DFT results

gas-phase dissociative electron attachment e⁻ + MnCp(CO)2(PH3) → Mn(CO)2(PH3)⁻ + Cp | B2GP-PLYP-D3(BJ)//ωB97X-D3(BJ) (remark: not checked against measurements; the double hybrid and the other functionals disagree) | thermochemical threshold energy at 0 K 5.67 eV